Computed values

Calculations on a (111)-oriented SrTiO₃/SrSnO₃ perovskite superlattice (alternating 2 and 2 cation planes, zero stress) with HSE06 on r²SCAN+rVV10 geometries (remark: not checked against measurements) yield a formation energy relative to 0.5 perovskite SrTiO₃ + 0.5 perovskite SrSnO₃ of 57.2 meV per formula unit.